Q: What does hybrid DFT (HSE06) give for KLaTe4 (No. 125)?
A: The computed direct band gap is 1.85 eV and the computed electronic band gap Eg with SOC included is 0.94 eV.

Task: estimate the the study of doping limits (r²SCAN, against HSE06's band edges) result for CdGaPS (No. 29).
Answer: p-type Fermi level limit above Ev 0.48 eV, n-type Fermi-level limit below EC -0.06 eV and higher of the two doping limits, each measured into the gap from its band edge 0.48 eV

Task: estimate the the study of a defect (r²SCAN+rVV10, against HSE06's band edges) result for bismuth substituting for sulfur in alpha-HgS.
Answer: ΔEf of the defect at midgap under optimal growth conditions for its formation 1.71 eV

Q: What does r²SCAN+rVV10 give for Zn3TeSe2 (Cc)?
A: The mass density is 5.50 g cm⁻³, the energy relative to competing phases is 14 meV per atom and the atomization energy per atom is 2.88 eV atom⁻¹.

Q: What does hybrid DFT (HSE06) give for Ca4MnO6 (No. 167)?
A: The computed bandgap energy is 4.21 eV.

Task: estimate the DFT (r2SCAN) result for MnIr8 (No. 139).
Answer: mean formation energy of a set of vacancies 1.89 eV

Q: What does r²SCAN+rVV10 give for BaIn4Se7 (Pmn21)?
A: The volume is 29.7 Å³/atom.

Q: What does HSE06, as a correction to r²SCAN+rVV10 give for the (001) surface of Sr4Zr3TiO12 (P-1) (against: InP) (remark: from the mean of two faces 1.9 eV apart; about 1.5 eV more on a face of like energy)?
A: The ionisation potential at the HSE06 level is 5.77 eV and the E_vac − EC (HSE06) is 1.50 eV.

Q: What does DFT (r2SCAN) give for the (221) surface of L12 ScPt3 (Pm-3m)?
A: The vacuum work function is 4.56 eV.

Task: estimate the DFT (r2SCAN) result for Na6Sr18ScRu5O36 (No. 147) (remark: the magnetic order is undecided).
Answer: maximum magnetic moment on an individual atom 1.48 Bohr magnetons, spontaneous magnetization 0.16 T and unsigned degree of spin polarisation at EF 100 %

Task: estimate the DFT (r2SCAN) result for Ti4CO (No. 166).
Answer: γ (most stable face and termination) 1.37 J/m^2 and Φ (lowest-energy face, lowest-energy termination) 3.75 eV

Q: What does r²SCAN+rVV10 give for monoclinic GaTe?
A: The mass density is 5.38 g cm⁻³, the energy relative to competing phases is -87 meV per atom and the atomization energy per atom is 3.18 eV atom⁻¹.
When it is measured, the density is 5.44 g/cm³ (monoclinic).

Task: estimate the DFT (r2SCAN) result for Bi2In3O8 (No. 12).
Answer: shear modulus of elasticity 33 GPa and Young's modulus E 90 GPa

Q: What does r²SCAN+rVV10 give for Tl2SbSe (No. 123)?
A: The shear modulus of elasticity is 22 GPa and the Young's modulus E is 58 GPa.

Q: What does r²SCAN+rVV10 give for Sb3Te2Se2 (C2/m)?
A: The compression modulus is 34 GPa.

Q: What does the study of a defect (r²SCAN, against HSE06's band edges) give for sodium at an interstitial site in delafossite CuAlO2 (No. 166)?
A: The ΔEf of the defect at midgap under optimal growth conditions for its formation is 3.74 eV and the interstitial E_f at EF = Eg/2 (elemental chemical potential) is 1.64 eV.